Computed values

[PBE0-D3(BJ)//ωB97X-D3(BJ)] the gas-phase dissociative ionization e⁻ + Y(iPr)Cl2 → YCl2⁺ + iPr + 2 e⁻ (remark: not checked against measurements): reaction threshold energy from thermochemistry at 0 K = 9.07 eV
[CCSD(T)//ωB97X-D3(BJ)] electron-impact ion-pair formation BCl3(THF) → BCl2(THF)⁺ + Cl⁻ in the gas phase, thf: tetrahydrofuran (remark: not checked against measurements): reaction threshold energy from thermochemistry at 0 K = 6.32 eV
[B2GP-PLYP-D3(BJ)//ωB97X-D3(BJ)] the gas-phase dissociative electron attachment e⁻ + SnH3(hmds) → SnH3 + hmds⁻, hmds: bis(trimethylsilyl)amido (remark: not checked against measurements): reaction threshold energy from thermochemistry at 0 K = 0.95 eV
[B2GP-PLYP-D3(BJ)//ωB97X-D3(BJ)] gas-phase dissociative ionization e⁻ + SeMePh → SeMe⁺ + Ph + 2 e⁻ (remark: not checked against measurements): reaction threshold energy from thermochemistry at 0 K = 11.99 eV
[PBE0-D3(BJ)//ωB97X-D3(BJ)] gas-phase dissociative electron attachment e⁻ + PdCl2(cod) → PdCl2⁻ + cod, cod: 1,5-cyclooctadiene (remark: not checked against measurements): reaction threshold energy from thermochemistry at 0 K = -1.22 eV
[PBE0-D3(BJ)//ωB97X-D3(BJ)] gas-phase ion-pair formation e⁻ + Rh(CO)(NH3) → Rh(NH3)⁻ (as loosely held pieces) + CO⁺ + e⁻ (remark: not checked against measurements): reaction threshold energy from thermochemistry at 0 K = 16.34 eV
[PBE0-D3(BJ)//ωB97X-D3(BJ)] gas-phase dissociative ionization e⁻ + Zr(NHtBu)(OMe)3 → Zr(NHtBu)(OMe)2 + OCH3⁺ (rearranged) + 2 e⁻ (remark: not checked against measurements): reaction threshold energy from thermochemistry at 0 K = 12.02 eV
[r²SCAN-D4//ωB97X-D3(BJ)] gas-phase dissociative ionization YCl3(py) + e⁻ → YCl3 + C5H5N⁺ + 2 e⁻, py: pyridine (remark: not checked against measurements): reaction threshold energy from thermochemistry at 0 K = 10.44 eV
[B2GP-PLYP-D3(BJ)//ωB97X-D3(BJ)] gas-phase dissociative ionization e⁻ + NbPhF4 → NbF4 + Ph⁺ + 2 e⁻ (remark: not checked against measurements): reaction threshold energy from thermochemistry at 0 K = 11.14 eV
[r²SCAN-D4//ωB97X-D3(BJ)] the gas-phase dissociative ionization e⁻ + SiCl3(hmds) → SiCl2(hmds) + Cl⁺ + 2 e⁻, hmds: bis(trimethylsilyl)amido (remark: not checked against measurements): reaction threshold energy from thermochemistry at 0 K = 17.52 eV
[ωB97M-V//ωB97X-D3(BJ)] gas-phase dissociative ionization e⁻ + MnEt(CO)5 → MnEt(CO)4⁺ + CO + 2 e⁻ (remark: not checked against measurements; far from the other functionals; the double hybrid and the other functionals disagree): reaction threshold energy from thermochemistry at 0 K = 8.31 eV
[PBE0-D3(BJ)//ωB97X-D3(BJ)] gas-phase dissociative ionization e⁻ + WCl5(NHtBu) → WCl5⁺ + NHtBu + 2 e⁻ (remark: not checked against measurements): reaction threshold energy from thermochemistry at 0 K = 10.71 eV
[B2GP-PLYP-D3(BJ)//ωB97X-D3(BJ)] gas-phase ion-pair formation e⁻ + YEt2(OH) → YEt2⁺ + OH⁻ + e⁻ (remark: not checked against measurements): reaction threshold energy from thermochemistry at 0 K = 8.94 eV
[CCSD(T)//ωB97X-D3(BJ)] gas-phase ion-pair formation e⁻ + SiCl2(NMe2)2 → SiCl(NMe2)2⁺ + Cl⁻ + e⁻ (remark: not checked against measurements): reaction threshold energy from thermochemistry at 0 K = 7.14 eV
[r²SCAN-D4//ωB97X-D3(BJ)] gas-phase dissociative electron attachment e⁻ + ScCl2(NEt2) → ScCl2⁻ + NEt2 (remark: not checked against measurements): reaction threshold energy from thermochemistry at 0 K = 2.36 eV
[B2GP-PLYP-D3(BJ)//ωB97X-D3(BJ)] the gas-phase dissociative ionization e⁻ + CrO2(NEtMe)2 → CrO2(NEtMe) + NEtMe⁺ (rearranged) + 2 e⁻ (remark: not checked against measurements; the double hybrid and the other functionals disagree; spin-contaminated): reaction threshold energy from thermochemistry at 0 K = 9.61 eV
[PBE0-D3(BJ)//ωB97X-D3(BJ)] gas-phase dissociative ionization e⁻ + SiH(NMe2)2 → SiH(NMe2) + NMe2⁺ (rearranged) + 2 e⁻ (remark: not checked against measurements): reaction threshold energy from thermochemistry at 0 K = 8.14 eV
[PBE0-D3(BJ)//ωB97X-D3(BJ)] gas-phase dissociative ionization e⁻ + CoFCl(tmeda) → CoFCl⁺ + tmeda + 2 e⁻, tmeda: tetramethylethylenediamine (remark: not checked against measurements): reaction threshold energy from thermochemistry at 0 K = 12.83 eV
[r²SCAN-D4//ωB97X-D3(BJ)] gas-phase dissociative electron attachment e⁻ + Ti(SiMe3)(OMe)3 → Ti(SiMe3)(OMe)2 + OCH3⁻ (remark: not checked against measurements): reaction threshold energy from thermochemistry at 0 K = 3.15 eV
[B2GP-PLYP-D3(BJ)//ωB97X-D3(BJ)] gas-phase ion-pair formation e⁻ + GaMe2(NMe2) → GaMe2⁻ + NMe2⁺ (rearranged) + e⁻ (remark: not checked against measurements): reaction threshold energy from thermochemistry at 0 K = 8.28 eV
[B2GP-PLYP-D3(BJ)//ωB97X-D3(BJ)] gas-phase dissociative ionization e⁻ + Ti(C5Me5)H3 → Ti(C5Me5)H2 + H⁺ + 2 e⁻ (remark: not checked against measurements): reaction threshold energy from thermochemistry at 0 K = 16.09 eV
[PBE0-D3(BJ)//ωB97X-D3(BJ)] gas-phase dissociative electron attachment e⁻ + V(NtBu)Cl3 → V(NtBu)Cl2⁻ + Cl (remark: not checked against measurements): reaction threshold energy from thermochemistry at 0 K = 1.15 eV
[B2GP-PLYP-D3(BJ)//ωB97X-D3(BJ)] dissociative (e,2e) reaction of gas-phase BH2(NiPr2) leading to neutral BH2 and structurally rearranged NiPr2⁺ (remark: not checked against measurements): reaction threshold energy from thermochemistry at 0 K = 10.10 eV
[PBE0-D3(BJ)//ωB97X-D3(BJ)] gas-phase dissociative ionization e⁻ + V(NtBu)Cl3 → V(NtBu)Cl2⁺ + Cl + 2 e⁻ (remark: not checked against measurements): reaction threshold energy from thermochemistry at 0 K = 11.96 eV
[CCSD(T)//ωB97X-D3(BJ)] the gas-phase dissociative ionization e⁻ + ScCl2(OSiMe3) → ScCl(OSiMe3) + Cl⁺ + 2 e⁻ (remark: not checked against measurements): reaction threshold energy from thermochemistry at 0 K = 18.23 eV
[CCSD(T)//ωB97X-D3(BJ)] dissociative electron attachment to gas-phase ZrF4(OH2) producing ZrF4⁻ and H2O (remark: not checked against measurements): reaction threshold energy from thermochemistry at 0 K = 0.16 eV
[PBE0-D3(BJ)//ωB97X-D3(BJ)] gas-phase dissociative electron attachment e⁻ + W(CO)5(SMe2) → W(CO)5⁻ + Me2S (remark: not checked against measurements): reaction threshold energy from thermochemistry at 0 K = -0.60 eV
[CCSD(T)//ωB97X-D3(BJ)] gas-phase dissociative electron attachment e⁻ + SeMe(NEt2) → Se(NEt2)⁻ + CH3 (remark: not checked against measurements): reaction threshold energy from thermochemistry at 0 K = 0.65 eV
[ωB97M-V//ωB97X-D3(BJ)] the gas-phase ion-pair formation e⁻ + NiMe2(tmeda) → NiMe2⁻ + tmeda⁺ + e⁻, tmeda: tetramethylethylenediamine (remark: not checked against measurements): reaction threshold energy from thermochemistry at 0 K = 7.31 eV
[PBE0-D3(BJ)//ωB97X-D3(BJ)] the gas-phase dissociative electron attachment e⁻ + Ru(CO)4(py) → Ru(CO)3(py)⁻ + CO, py: pyridine (remark: not checked against measurements): reaction threshold energy from thermochemistry at 0 K = 0.13 eV
[ωB97M-V//ωB97X-D3(BJ)] gas-phase dissociative ionization e⁻ + Co(acac)(C4H6) → Co(C4H6) + acac⁺ (rearranged) + 2 e⁻, acac: acetylacetonato, ligand: butadiene (remark: not checked against measurements; spin-contaminated; a ground state's spin is unsure): reaction threshold energy from thermochemistry at 0 K = 12.73 eV
[B2GP-PLYP-D3(BJ)//ωB97X-D3(BJ)] the gas-phase dissociative ionization e⁻ + GaMe2(hmds) → GaMe(hmds) + CH3⁺ + 2 e⁻, hmds: bis(trimethylsilyl)amido (remark: not checked against measurements): reaction threshold energy from thermochemistry at 0 K = 12.95 eV